First-principles data

Compound; Space group; Theory; V/N [A^3/atom]
Cu2MgO4; Imma; r²SCAN+U; 9.9
NiO2Zn; C2/m, No. 12; r²SCAN+U; 9.4
Mg2O4S2; C2/m, No. 12; r²SCAN+rVV10; 13.3
ZnScO; P21/c; DFT-r2SCAN; 14.0
As3CoCr2V; C2/m, No. 12; r²SCAN+rVV10; 15.0
Cl6Cs2CuFe; I4/mmm, No. 139; r²SCAN+U+rVV10; 25.1
Fe2IrNi2; C2/m, No. 12; DFT-r2SCAN; 12.0
Nb2O5Sr2; Cmcm, No. 63; DFT-r2SCAN; 14.2